Simulation summary

LAK on r2SCAN geometries run on amorphous In-Ga-Zn-O (In:Ga:Zn = 2:1:2), O atom (bonded to 3 In and 1 Zn at 1.93 to 2.34 Å), quenched structure 4, no defects (remark: such values missed their lab check; a learned potential made the glass) finished: nuclear quadrupole coupling constant C_Q of ¹⁷O = -1.32 MHz
HSE06 on r2SCAN geometries run on amorphous In-Ga-Zn-O (In:Ga:Zn = 4:2:3), O atom (bonded to 3 In and 1 Zn at 2.03 to 2.31 Å), quenched structure 2, no defects (remark: such values missed their lab check; a learned potential made the glass) finished: nuclear quadrupole coupling constant C_Q of ¹⁷O = -2.55 MHz
DFT-r2SCAN run on amorphous In2O3, O atom (bonded to 3 In; 3.95 Å from the defect) at interstitial H (charge +1; as a hydroxyl; nearest metals In at 2.6 Å, In at 2.7 Å, In at 2.8 Å, In at 2.9 Å and In at 3.1 Å) (remark: such values missed their lab check; a learned potential made the glass) finished: nuclear quadrupole coupling constant C_Q of ¹⁷O = 3.90 MHz, EFG tensor asymmetry = 0.66
HSE06 on r2SCAN geometries run on amorphous InGaZnO4, O atom (bonded to 1 In, 1 Ga and 2 Zn; 3.03 Å from the defect) at an O vacancy (charge 0; the missing O was bonded to 1 In and 3 Zn; nearest metals Zn at 1.6 Å, Zn at 1.8 Å, In at 1.9 Å, Zn at 2.5 Å and Ga at 3.3 Å) (remark: such values missed their lab check; a learned potential made the glass) finished: nuclear quadrupole coupling constant C_Q of ¹⁷O = 3.31 MHz
HSE06 on r2SCAN geometries run on amorphous In-Ga-Zn-O (In:Ga:Zn = 3:2:1), O atom (bonded to 1 In and 2 Ga at 1.86 to 2.07 Å), quenched structure 2, no defects (remark: such values missed their lab check; a learned potential made the glass) finished: nuclear quadrupole coupling constant C_Q of ¹⁷O = 6.52 MHz
DFT-r2SCAN run on amorphous Ga-Zn oxide (Ga:Zn = 1:1), O atom (bonded to 1 Ga and 3 Zn; 3.14 Å from the defect) at an O vacancy (charge 0; the missing O was bonded to 3 Ga; nearest metals Ga at 1.5 Å, Ga at 1.7 Å, Ga at 2.7 Å, Zn at 3.1 Å and Zn at 3.2 Å) (remark: such values missed their lab check; a learned potential made the glass) finished: nuclear quadrupole coupling constant C_Q of ¹⁷O = 2.16 MHz, EFG tensor asymmetry = 0.87
HSE06 on r2SCAN geometries run on amorphous In-Ga-Zn-O (In:Ga:Zn = 5:1:3), O atom (bonded to 3 In and 1 Zn; 3.53 Å from the defect) at an O vacancy holding two H (charge +2; as one H on metal and a hydroxyl; the missing O was bonded to 2 In and 1 Zn; nearest metals In at 2.0 Å, In at 2.1 Å, Zn at 2.3 Å, In at 3.2 Å and Zn at 3.3 Å) (remark: such values missed their lab check; a learned potential made the glass) finished: nuclear quadrupole coupling constant C_Q of ¹⁷O = -0.92 MHz
DFT-r2SCAN run on amorphous In-Ga-Zn-O (In:Ga:Zn = 2:1:3), O atom (bonded to 1 In, 1 Ga and 2 Zn at 1.84 to 2.38 Å), quenched structure 2, no defects (remark: such values missed their lab check; a learned potential made the glass) finished: nuclear quadrupole coupling constant C_Q of ¹⁷O = 2.13 MHz, EFG tensor asymmetry = 0.63